Calculated properties

[DFT (PBEsol)] Hf diffusion along the Σ11 (113)[1-10] symmetric tilt grain boundary in fcc Rh (remark: the same calculation in r2SCAN missed its lab check): energy of the substitutional Hf above the most stable state of Hf there = 0.00 eV, energy of the pair of substitutional Hf and a vacancy on Rh sites above the most stable state of Hf there = 1.10 eV